Simulation summary

| crystal | system | theory | remark | oxygen-17 quadrupolar coupling C_Q [MHz] |
|---|---|---|---|---|
| a-InGaZnO4 (low density, 4.75 g/cc) | O atom (bonded to 2 In, 1 Ga and 1 Zn; 2.68 Å from the defect) at an O vacancy (charge 0; the missing O was bonded to 1 In, 1 Ga and 2 Zn; nearest metals Zn at 2.1 Å, Ga at 2.2 Å, In at 2.3 Å, Zn at 2.4 Å and Zn at 3.0 Å) | LAK on r2SCAN geometries | such values missed their lab check; a learned potential made the glass | 3.35 |